DFT results

rev-vdW-DF2//r²SCAN+rVV10 predicts that the reaction F* + MoCl5 → Cl* + MoFCl4 at a full inhibitor layer of aniline (bound by aniline → aniline*; 0.9 per nm²) on amorphous Al<sub>2</sub>O<sub>3</sub> surface with 7.2 F atoms per nm² (1.11 nm² cell) (remark: not checked against measurements; one patch of a glass that a learned potential made; the slab has a lower form) has a reaction energy including product desorption, relative to the separated reactants of 0.16 eV. rev-vdW-DF2//r²SCAN+rVV10 predicts that the reaction CoCp(CO)2 → Co(CO)2* + C5H5* (CoCp(CO)2 = dicarbonyl(cyclopentadienyl)cobalt) at a full inhibitor layer of (dimethylamino)trimethylsilane (bound by SiMe3(NMe2) → SiC5H14N* + ½ H2; 2.0 per nm²), less one molecule per cell, on clean (0001) facet of Co (1.47 nm² cell) (remark: not checked against measurements; from a constrained structure, not a true saddle; other bonds change too) has an apparent activation energy relative to the separated reactants of -1.56 eV, an E<sub>a</sub> from the adsorbed state of 1.15 eV and a shift of the transition-state energy by the inhibitor, inhibited less uninhibited surface, each at its best site of 0.68 eV. transition-state theory on r²SCAN+rVV10 predicts that RuO4 adsorbed on chlorinated monoclinic HfO<sub>2</sub>(-111) slab with a terminal Cl density of 2.3 nm⁻² and a bridging Cl density of 6.9 nm⁻² (1.31 nm² cell, gas at 10 Pa) (remark: not checked against measurements; includes the strain of a crowded layer) has a common logarithm of the fraction of sites occupied by the intact molecule at equilibrium at 250 °C, disregarding reactions of -8.3. transition-state theory on rev-vdW-DF2//r²SCAN+rVV10 gives pentakis(dimethylamido)tantalum adsorbed on a full inhibitor layer of aniline (bound by aniline → C6H6N* + ½ H2; 2.7 per nm²), less one molecule per cell, on clean (110) facet of W (1.48 nm² cell) (remark: not checked against measurements; with estimated vibrations) an E<sub>a</sub>(molecular desorption, 250 °C) in the Arrhenius rate law of 0.83 eV, a log10 of the rate coefficient for molecular desorption in s⁻¹ at 150 °C of 9.8, a log10 of the rate coefficient for molecular desorption in s⁻¹ at 250 °C of 11.7 and a log10 of the rate coefficient for molecular desorption in s⁻¹ at 350 °C of 12.9. transition-state theory on r²SCAN+rVV10 gives the reaction Ru(cymene)(chd) → Ru(cymene)* + chd* (Ru(cymene)(chd) = (1,3-cyclohexadiene)(p-cymene)ruthenium) at a full inhibitor layer of aniline (bound by aniline → C6H6N* + ½ H2; 4.5 per nm²) on bare TiN(100) (1.78 nm² cell, gas at 10 Pa) (remark: not checked against measurements; a surface atom is drawn up, over an unknown barrier; from a constrained structure, not a true saddle; the final products' energy is unknown; with estimated vibrations) a log10 of the net rate per site in s⁻¹ at 150 °C, ignoring competing reactions of -68.0, a log10 of the net rate per site in s⁻¹ at 250 °C, ignoring competing reactions of -55.5 and a log10 of the net rate per site in s⁻¹ at 350 °C, ignoring competing reactions of -47.0. r²SCAN+rVV10 predicts that the reaction MoO2(acac)2 → MoO2(acac)* + acac* (MoO2(acac)2 = bis(acetylacetonato)dioxomolybdenum) on clean (111) facet of Pt (1.67 nm² cell) (remark: a structure isn't fully relaxed; the saddle covers only part of the step) has a q<sub>B</sub>(reacting Pt, TS) from Bader charge analysis of 0.18 e and a q<sub>B</sub>(reacting Mo, TS) from Bader charge analysis of 2.38 e. rev-vdW-DF2//r²SCAN+rVV10 gives the reaction Mo(MeCp)(CO)(NO)* + H2 → MoH(MeCp)(CO)(NO)* + H* (with that H on an atom that held the fragment, with further changes of bonds) on amorphous MoO3 with 4.1 OH per nm² (a model of molybdenum's native oxide), carrying the product of Mo(MeCp)(CO)2(NO) → Mo(MeCp)(CO)(NO)* + CO (1.46 nm² cell) (remark: not checked against measurements; a spin crossing wasn't calculated; one patch of a glass that a learned potential made; the precursor's own reaction is doubtful) an E<sub>a</sub> from the adsorbed state of 1.02 eV and an apparent activation energy relative to the separated reactants of 0.94 eV. RPBE//r²SCAN+rVV10 gives the reaction MoCl5 → MoCl4* + Cl* on clean (100) facet of Cu (1.01 nm² cell) (remark: not checked against measurements) an E(adsorbed products) − E(separated reactants) of -1.64 eV. rev-vdW-DF2//r²SCAN+rVV10 predicts that the reaction C3H9OSi* + H2O → C3H10OSi + OH* at a full inhibitor layer of (dimethylamino)trimethylsilane (bound by SiMe3(NMe2) + H* → SiC3H9* + C2H7N; 2.5 per nm²) on disordered RuO<sub>2</sub>/Ru(0001) with 3.8 OH nm⁻², a stand-in for ruthenium's native oxide (1.57 nm² cell) (remark: r2SCAN+rVV10 missed its lab check on layers' densities and losses; a higher saddle may lie on the way; its electronic state is in doubt; one patch of a glass that a learned potential made) has an E<sub>a</sub> from the adsorbed state of 1.14 eV and an apparent activation energy relative to the separated reactants of 0.38 eV. ωB97M-V//r²SCAN+rVV10 predicts that the reaction O-H* + Cu(hfac)2 → O-Cu(hfac)* + Hhfac (Cu(hfac)2 = bis(hexafluoroacetylacetonato)copper) on a-SiO<sub>2</sub> (4.1 OH/nm²) (2.90 nm² cell) (remark: r2SCAN+rVV10 missed its lab check on barriers; one patch of a glass that a learned potential made; the slab has a lower form) has an E<sub>a</sub> from the adsorbed state of 1.07 eV and an apparent activation energy relative to the separated reactants of -0.37 eV. transition-state theory on r²SCAN+rVV10 gives the reaction Ru(EtCp)* + H2 → RuH* + EtCpH on Cu2O(100) with 5.6 bridging OH per nm² (a model of copper's native oxide), carrying the product of O-H* + Ru(EtCp)(NC4H4) → O-Ru(EtCp)* + pyrrole (1.43 nm² cell, gas at 10 Pa) (remark: not checked against measurements; a spin crossing wasn't calculated; the precursor's own reaction is doubtful; the product can fall back, so it assumes a further step that takes 1 s; with estimated vibrations) a log10 of the net rate per site in s⁻¹ at 150 °C, ignoring competing reactions of -14.8, a log10 of the net rate per site in s⁻¹ at 250 °C, ignoring competing reactions of -14.1, a log10 of the net rate per site in s⁻¹ at 350 °C, ignoring competing reactions of -12.9 and a log10 of the net rate per site in s⁻¹ at 450 °C, ignoring competing reactions of -10.1. transition-state theory on optB88-vdW//r²SCAN+rVV10 gives the reaction Mo(cht)(CO)2* + H2 → Mo(cht)(CO)2(H2) (which leaves the surface) on β-Si3N4(0001) with 6.0 OH and 6.0 NH per nm², carrying the product of Mo(cht)(CO)3 → Mo(cht)(CO)2* + CO (1.50 nm² cell, gas at 10 Pa) (remark: not checked against measurements; the precursor's own reaction is doubtful; the slab has a lower form) a log10 of the net rate per site in s⁻¹ at 150 °C, ignoring competing reactions of -4.0, a log10 of the net rate per site in s⁻¹ at 250 °C, ignoring competing reactions of -2.5, a log10 of the net rate per site in s⁻¹ at 350 °C, ignoring competing reactions of -1.5 and a log10 of the net rate per site in s⁻¹ at 450 °C, ignoring competing reactions of -0.7. HSE06-D3(BJ)//r²SCAN+rVV10 predicts that the reaction Si-H* + MoCl5 → Si-MoCl4* + HCl on H-terminated Si(110) (one H per top-layer Si atom) (1.25 nm² cell) (remark: r2SCAN+rVV10 missed its lab check on barriers; a spin crossing wasn't calculated; its electronic state is in doubt) has an E<sub>a</sub> from the adsorbed state of 0.62 eV and an apparent activation energy relative to the separated reactants of 0.00 eV. transition-state theory on rev-vdW-DF2//r²SCAN+rVV10 gives the reaction MoCl5 → MoCl4* + Cl* at a full inhibitor layer of trimethoxy(propyl)silane (bound by Si(nPr)(OMe)3 + H* → SiC5H13O2* + CH4O; 1.6 per nm²) on a-Ta<sub>2</sub>O<sub>5</sub> (4.7 OH/nm²) (1.27 nm² cell, gas at 10 Pa) (remark: not checked against measurements; from a constrained structure, not a true saddle; in the adsorbed product the ligand only bridges to the surface; no saddle was found; one patch of a glass that a learned potential made; the product can fall back, so it assumes a further step that takes 1 s; the slab has a lower form; with estimated vibrations) a log10 of the net rate per site in s⁻¹ at 250 °C, ignoring competing reactions of -4.7, a log10 of the net rate per site in s⁻¹ at 400 °C, ignoring competing reactions of -6.7 and a log10 of the net rate per site in s⁻¹ at 550 °C, ignoring competing reactions of -7.9. r²SCAN+rVV10 predicts that the reaction O-H* + Ru(tmm)(CO)3 → O-Ru(CO)3(tmm·H)* (Ru(tmm)(CO)3 = tricarbonyl(trimethylenemethane)ruthenium) on hydroxylated hexagonal La<sub>2</sub>O<sub>3</sub>(0001) (10.0 OH/nm²) (1.20 nm² cell) (remark: this method missed its lab check on barriers; includes a rearrangement of the surface; the saddle may be that of another motion; the slab has a lower form; the surface has many forms, and lower ones may exist) has an E<sub>a</sub> from the adsorbed state of 0.97 eV. rev-vdW-DF2//r²SCAN+rVV10 gives Mo(CO)6 adsorbed on a full inhibitor layer of acetic acid (bound by AcOH → C2H3O* + O* + ½ H2; 3.9 per nm²), less one molecule per cell, on bare Mo(110) (1.54 nm² cell) (remark: not checked against measurements) a molecular adsorption energy, E(surface + molecule) − E(surface) − E(molecule) of -0.63 eV. optB88-vdW//r²SCAN+rVV10 predicts that the reaction [C6H5N]H* + MoO2Cl2 → [C6H5N]MoO2Cl* + HCl at a full inhibitor layer of aniline (bound by aniline → C6H6N* + ½ H2; 3.9 per nm²) on bare cubic TaN(100), distorted (1.54 nm² cell) (remark: not checked against measurements; from a constrained structure, not a true saddle; its electronic state is in doubt; the ideal slab's distortion is peculiar to this cell) has an apparent activation energy relative to the separated reactants of 1.39 eV. transition-state theory on optB88-vdW//r²SCAN+rVV10 gives the reaction Ru(C5H5)* + H2 → RuH(C5H5)* + H* (with that H on an atom that held the fragment) on amorphous TiO<sub>2</sub> with 4.1 OH per nm² after RuCp2 chemisorption by O-H* + RuCp2 → O-Ru(C<sub>5</sub>H<sub>5</sub>)* + CpH (1.46 nm² cell, gas at 10 Pa) (remark: not checked against measurements; a lower path may exist; includes a rearrangement of the surface; one patch of a glass that a learned potential made; the path runs on past a lower product; the product can fall back, so it assumes a further step that takes 1 s) a log10 of the net rate per site in s⁻¹ at 150 °C, ignoring competing reactions of -15.9, a log10 of the net rate per site in s⁻¹ at 250 °C, ignoring competing reactions of -15.0, a log10 of the net rate per site in s⁻¹ at 350 °C, ignoring competing reactions of -14.3 and a log10 of the net rate per site in s⁻¹ at 450 °C, ignoring competing reactions of -13.9. transition-state theory on r²SCAN+rVV10 gives bis(ethylcyclopentadienyl)ruthenium adsorbed on a full inhibitor layer of (dimethylamino)trimethylsilane (bound by SiMe3(NMe2) + H* → SiC3H9* + C2H7N; 2.5 per nm²), less one molecule per cell, on a-Si<sub>2</sub>N<sub>2</sub>O surface with 1.7 NH<sub>2</sub> nm⁻², 3.4 OH nm⁻² and 3.4 NH nm⁻² (1.18 nm² cell, gas at 10 Pa) (remark: not checked against measurements; one patch of a glass that a learned potential made; the slab has a lower form; with estimated vibrations) a common logarithm of the fraction of sites occupied by the intact molecule at equilibrium at 250 °C, disregarding reactions of -7.7. transition-state theory on optB88-vdW//r²SCAN+rVV10 predicts that AsH3 adsorbed on H-terminated Ge(100)-(2×1), one H per surface dimer atom (1.28 nm² cell, gas at 10 Pa) (remark: not checked against measurements) has a common logarithm of the fraction of sites occupied by the intact molecule at equilibrium at 250 °C, disregarding reactions of -8.6. transition-state theory on rev-vdW-DF2//r²SCAN+rVV10 gives the reaction [C4H9S]* + MoCl5 → Cl* + [C4H9S]MoCl4 at a full inhibitor layer of butanethiol (bound by BuSH + OH* → C4H9S* + H2O; 5.7 per nm²) on (0001) surface of wurtzite CoO bearing 5.7 bridging OH groups per square nanometre, representing cobalt native oxide (1.40 nm² cell, gas at 10 Pa) (remark: not checked against measurements; from a constrained structure, not a true saddle; in the adsorbed product the ligand only bridges to the surface; its electronic state is in doubt; other bonds change too; the top may be a constrained point on the way into the layer; this method nearly closes the oxide's gap; with estimated vibrations) a common logarithm of the rate coefficient for the reverse process (per second) at 400 °C of 7.6. transition-state theory on HSE06-D3(BJ)//r²SCAN+rVV10 predicts that tricarbonyl(2,3-dimethylbutadiene)ruthenium adsorbed on rutile SnO<sub>2</sub>(110), hydroxylated (terminal OH: 4.7 nm⁻², bridging OH: 4.7 nm⁻²) (1.29 nm² cell, gas at 10 Pa) (remark: not checked against measurements; sensitive to the slab's thickness) has a common logarithm of the fraction of sites occupied by the intact molecule at equilibrium at 250 °C, disregarding reactions of -7.7. RPBE//r²SCAN+rVV10 predicts that the reaction MoO2(acac)2 → MoO(acac)2* + O* (MoO2(acac)2 = bis(acetylacetonato)dioxomolybdenum) on clean (0001) facet of Ru (1.57 nm² cell) (remark: not checked against measurements; other bonds change too) has an E(adsorbed products) − E(separated reactants) of 0.27 eV. r²SCAN+rVV10 gives the reaction Ru(CO)3(dmbd·H)* + H2 → Ru(CO)2(dmbd·H)(H2)* + CO on amorphous WO3 with 4.1 OH per nm² (a model of tungsten's native oxide), carrying the product of O-H* + Ru(dmbd)(CO)3 → O-Ru(CO)3(dmbd·H)* (1.46 nm² cell) (remark: one patch of a glass that a learned potential made) a newly formed Ru-H bond length in the product of 1.82 Å.